DFT results

Crystal & Space group & Theory & Plasma frequency ωp [eV] & Fermi-surface rms average of vF [×10⁵ m/s] & Resistivity–mean free path product (ρλ) [×10⁻¹⁶ Ω m²] & Smallest principal plasma frequency [eV] & Largest principal plasma frequency [eV] & ρλ product along the best axis [×10⁻¹⁶ Ω m²] \\
\hline
monoclinic Ca5Ba & No. 8 & r²SCAN & 1.18 & 2.34 & 91.2 & 1.12 & 1.22 & 86.1 \\